Calculated properties

Task: estimate the r2SCAN+rVV10 result for melt-quenched amorphous Ge-Hf-Ti-Bi-O (cation ratio Ge:Hf:Ti:Bi = 60:25:9:6) (remark: a learned potential made the glass).
Answer: density (d) 5.598 g/cm3, modulus of elasticity 74.5 GPa, average cation coordination number 4.89, average bond distance 1.924 angstrom and formation energy -2.33 eV/atom

Task: estimate the r2SCAN+rVV10 result for melt-quenched amorphous ZTO (Sn:Zn = 80:20) (remark: a learned potential made the glass).
Answer: density (d) 6.489 g/cm3, modulus of elasticity 120 GPa, average cation coordination number 5.61, average bond distance 2.058 angstrom and formation energy -1.72 eV/atom

Q: What does r2SCAN give for amorphous cobalt-boron-phosphorus (69 at.% Co, 15 at.% B and 16 at.% P) (remark: a learned potential made the glass)?
A: The density (d) is 7.821 g/cm3, the mean coordination number is 11.5, the average bond distance is 2.401 angstrom and the formation energy is -0.114 eV/atom.

Q: What does r2SCAN+rVV10 give for melt-quenched amorphous Ta-Zr-Ti-O (cation ratio Ta:Zr:Ti = 54:26:20) (remark: a learned potential made the glass)?
A: The density (d) is 6.587 g/cm3, the modulus of elasticity is 105 GPa, the average cation coordination number is 5.90, the average bond distance is 2.007 angstrom and the formation energy is -3.23 eV/atom.

Q: What does r2SCAN+rVV10 give for melt-quenched amorphous germanium-antimony-tellurium-sulfur (34 at.% Ge, 9 at.% Sb, 36 at.% Te and 21 at.% S) (remark: a learned potential made the glass)?
A: The density (d) is 4.901 g/cm3, the modulus of elasticity is 23.8 GPa, the mean coordination number is 2.81, the average bond distance is 2.592 angstrom and the formation energy is -0.0471 eV/atom.

Task: estimate the r2SCAN+rVV10 result for amorphous Ca40Si40Al20 oxide (remark: a learned potential made the glass).
Answer: density (d) 2.795 g/cm3, modulus of elasticity 82.9 GPa, average cation coordination number 4.89, average bond distance 2.034 angstrom and formation energy -3.22 eV/atom

Q: What does a learned potential give for melt-quenched amorphous germanium-selenium-sulfur (39 at.% Ge, 42.1 at.% Se and 18.9 at.% S)?
A: The mass per unit volume is 3.980 g/cm3, the atomic number density is 35.45 atoms/nm³ and the mean coordination number is 2.764.

Q: What does a learned potential give for melt-quenched amorphous Si-Ta-Ti-O (cation ratio Si:Ta:Ti = 63:30:7)?
A: The mass per unit volume is 3.656 g/cm3, the atomic number density is 63.26 atoms/nm³ and the average cation coordination number is 4.373.

Q: What does r2SCAN+rVV10 give for melt-quenched amorphous Al-Te-O (cation ratio Al:Te = 43:57) (remark: a learned potential made the glass)?
A: The density (d) is 4.699 g/cm3, the modulus of elasticity is 61.5 GPa, the average cation coordination number is 4.16, the average bond distance is 1.872 angstrom and the formation energy is -1.91 eV/atom.

Q: What does r2SCAN+rVV10 give for melt-quenched amorphous La-Ta-Mg-Hf-O (cation ratio La:Ta:Mg:Hf = 52:31:9:8) (remark: a learned potential made the glass)?
A: The density (d) is 7.047 g/cm3, the modulus of elasticity is 92.6 GPa, the average cation coordination number is 6.47, the average bond distance is 2.296 angstrom and the formation energy is -3.51 eV/atom.

Q: What does r2SCAN+rVV10 give for melt-quenched amorphous Hf-La-Si-Al-O (cation ratio Hf:La:Si:Al = 32:30:22:16) (remark: a learned potential made the glass)?
A: The density (d) is 6.036 g/cm3, the modulus of elasticity is 107 GPa, the average cation coordination number is 5.66, the average bond distance is 2.140 angstrom and the formation energy is -3.53 eV/atom.

Task: estimate the r2SCAN+rVV10 result for melt-quenched amorphous germanium-antimony-selenium (47 at.% Ge, 19 at.% Sb and 34 at.% Se) (remark: a learned potential made the glass).
Answer: density (d) 5.142 g/cm3, modulus of elasticity 37.6 GPa, mean coordination number 3.18, average bond distance 2.548 angstrom and formation energy -0.0213 eV/atom

Task: estimate the r2SCAN+rVV10 result for amorphous Ba45Te55 oxide (remark: a learned potential made the glass).
Answer: density (d) 5.256 g/cm3, modulus of elasticity 31.4 GPa, average cation coordination number 5.25, average bond distance 2.473 angstrom and formation energy -2.00 eV/atom

Q: What does r2SCAN give for a-Co₄Fe₄CrTa (remark: a learned potential made the glass)?
A: The density (d) is 9.346 g/cm3, the mean coordination number is 12.7, the average bond distance is 2.612 angstrom and the formation energy is 0.124 eV/atom.

Task: estimate the r2SCAN result for a-Co₇TiB₂ (remark: a learned potential made the glass).
Answer: density (d) 7.833 g/cm3, mean coordination number 12.1, average bond distance 2.438 angstrom and formation energy -0.0634 eV/atom

Task: estimate the r2SCAN+rVV10 result for melt-quenched amorphous Si-Mg-B-O (cation ratio Si:Mg:B = 38:36:26) (remark: a learned potential made the glass).
Answer: density (d) 2.528 g/cm3, modulus of elasticity 81.1 GPa, average cation coordination number 4.11, average bond distance 1.753 angstrom and formation energy -2.86 eV/atom

Q: What does r2SCAN+rVV10 give for melt-quenched amorphous germanium-tellurium-selenium (15 at.% Ge, 10 at.% Te and 75 at.% Se) (remark: a learned potential made the glass)?
A: The density (d) is 4.399 g/cm3, the modulus of elasticity is 13.5 GPa, the mean coordination number is 2.32, the average bond distance is 2.411 angstrom and the formation energy is -0.0442 eV/atom.

Q: What does r2SCAN+rVV10 give for melt-quenched amorphous (Ge₀.₅₃Hf₀.₄₇)O₂ (remark: a learned potential made the glass)?
A: The density (d) is 6.387 g/cm3, the modulus of elasticity is 88.7 GPa, the average cation coordination number is 5.14, the average bond distance is 1.955 angstrom and the formation energy is -2.64 eV/atom.

Q: What does r2SCAN+rVV10 give for melt-quenched amorphous Al₃₂.₁Hf₇.₅O₅₅N₅.₄ (remark: a learned potential made the glass)?
A: The density (d) is 4.719 g/cm3, the modulus of elasticity is 161 GPa, the average cation coordination number is 4.83, the average bond distance is 1.886 angstrom and the formation energy is -3.14 eV/atom.

Q: What does r2SCAN+rVV10 give for melt-quenched amorphous gallium-selenium (11 at.% Ga and 89 at.% Se) (remark: a learned potential made the glass)?
A: The density (d) is 4.324 g/cm3, the modulus of elasticity is 14.6 GPa, the average bond distance is 2.384 angstrom and the formation energy is -0.0847 eV/atom.

Task: estimate the r2SCAN result for amorphous iron-tantalum-phosphorus (77 at.% Fe, 7 at.% Ta and 16 at.% P) (remark: a learned potential made the glass).
Answer: density (d) 8.192 g/cm3, mean coordination number 12.5, average bond distance 2.597 angstrom and formation energy -0.0873 eV/atom

Task: estimate the r2SCAN+rVV10 result for melt-quenched amorphous Si₂₉.₃Zr₉.₈O₂₆.₈N₃₄.₁ (remark: a learned potential made the glass).
Answer: density (d) 3.528 g/cm3, modulus of elasticity 150 GPa, average cation coordination number 4.43, average bond distance 1.851 angstrom and formation energy -1.99 eV/atom

Task: estimate the r2SCAN+rVV10 result for melt-quenched amorphous Hf-Zr-Ta-Ti-O (cation ratio Hf:Zr:Ta:Ti = 30:30:28:12) (remark: a learned potential made the glass).
Answer: density (d) 7.084 g/cm3, modulus of elasticity 117 GPa, average cation coordination number 6.06, average bond distance 2.058 angstrom and formation energy -3.43 eV/atom

Q: What does r2SCAN+rVV10 give for amorphous Ta72Al20Ti8 oxide (remark: a learned potential made the glass)?
A: The density (d) is 6.619 g/cm3, the modulus of elasticity is 91.7 GPa, the average cation coordination number is 5.27, the average bond distance is 1.921 angstrom and the formation energy is -3.06 eV/atom.